Calculated properties

- a-SiO2 (4.1 OH/nm²), reaction O-H* + HfCp2Cl2 → O-Hf(C5H5)Cl2* + CpH (HfCp2Cl2 = dichlorobis(cyclopentadienyl)hafnium) at a full inhibitor layer of acetic acid (bound by AcOH + OH* → C2H3O2* + H2O; 3.4 per nm²), 1.45 nm² cell, gas at 10 Pa: transition-state theory on ωB97M-V//r2SCAN+rVV10 (remark: not checked against measurements; a spectator ligand has slipped on or left its metal; one patch of a glass that a learned potential made; the slab has a lower form; with estimated vibrations) log10[k(250 °C)/s⁻¹] for the adsorbed precursor state reacting -23.9
- amorphous Si3N4 with 4.3 NH2 and 4.3 NH per 100 Å² of surface, reaction N-H* + MoCl5 → N-MoCl4* + HCl at a full inhibitor layer of 1,2-ethanedithiol (bound by ethanedithiol + NH2* → C2H5S2* + NH3; 3.4 per nm²), less one molecule per cell,, 1.16 nm² cell, gas at 10 Pa: transition-state theory on optB88-vdW//r2SCAN+rVV10 (remark: not checked against measurements; an unconfirmed saddle; its edge-sharing tetrahedra may be unusually reactive; one patch of a glass that a learned potential made; the reference layer relaxed to a lower form; the slab has a lower form; with estimated vibrations) log10[k(400 °C)/s⁻¹] for the adsorbed precursor state reacting 2.1
- amorphous HfO2 with 6.7 OH per nm², reaction O-[C3H9Si]* + Ru(EtCp)2 → O-Ru(EtCp)* + [C3H9Si]EtCp (Ru(EtCp)2 = bis(ethylcyclopentadienyl)ruthenium) at a full inhibitor layer of (dimethylamino)trimethylsilane (bound by SiMe3(NMe2) + H* → SiC3H9* + C2H7N; 2.5 per nm²), less one molecule per cell,, 1.19 nm² cell, gas at 10 Pa: transition-state theory on HSE06-D3(BJ)//r2SCAN+rVV10 (remark: not checked against measurements; a higher saddle may lie on the way; an unconfirmed saddle; one patch of a glass that a learned potential made; with estimated vibrations) log10[k(250 °C)/s⁻¹] for the adsorbed precursor state reacting -33.4